DFT results

compound  system  theory  transition-state Rh–P bond length for the bond being broken [Å]  magnitude of the imaginary frequency at the transition state in the rigid-slab approximation [cm⁻¹]  net QTAIM charge on the adsorbate in the transition state [e]  ΔZPE‡ (forward) [eV]
splitting of Rh(PF3)* into Rh* and PF3* on Al/Rh-terminated RhAl(110) precovered by 4.0 Al(CH3) per square nanometre  slab cell with a surface area of 1.01 nm²  rev-vdW-DF2  2.54  36  -2.06  -0.05